Calculated properties

WC (tungsten carbide) (P-6m2), isostructural with WC, tensile axis [0001], superposed isotropic pressure held at 8 GPa, remaining stresses relaxed, stress and strain with respect to the hydrostatically compressed crystal / r2SCAN (remark: past the first instability in r2SCAN) / relative change in volume ΔV/V0 under 30% tensile strain: 18.1 % / relative change in volume ΔV/V0 under 32.5% tensile strain: 19.4 % / relative change in volume ΔV/V0 under 35% tensile strain: 20.4 %
BP (F-43m), sheared along [1-10] on (111), cell otherwise free to relax / r2SCAN / ΔV/V0 at shear strain γ = 1.4%: 0.0 % / ΔV/V0 at shear strain γ = 3.5%: 0.0 % / ΔV/V0 at shear strain γ = 7%: 0.0 % / ΔV/V0 at shear strain γ = 10.5%: 0.1 % / ΔV/V0 at shear strain γ = 14%: 0.1 % / ΔV/V0 at shear strain γ = 17.5%: 0.0 %